WNi6Ag (P4/mmm) | r²SCAN | shear modulus 94.3 GPa | tensile modulus 247 GPa | Poisson's ratio σ 0.31 | crystal density 11.3 g/cm3 | bulk modulus under hydrostatic loading 216 GPa | elastic anisotropy (universal index) 0.61
CoF9Pb2Rb3 (P-3m1, #164) | HSE | calculated bandgap energy 4.85 eV
CuCoTe4 (C2/m) | r²SCAN | g(E_F) 0.38 per eV per atom
La2NiN (Cmcm) | r²SCAN | 400–700 nm absorption cross section per volume of a sphere in water in the small-particle limit 20 μm²/μm³ | 700–1350 nm absorption cross section per volume of a sphere in water in the small-particle limit 7.3 μm²/μm³